First-principles data

We ran r²SCAN on Cs3Rh2F9 (P63/mmc) and found that its rms atomic displacement of cesium per Cartesian direction at 0 K is 0.050 angstrom, its rms atomic displacement of rhodium per Cartesian direction at 0 K is 0.042 angstrom and its rms atomic displacement of fluorine per Cartesian direction at 0 K is 0.070 angstrom.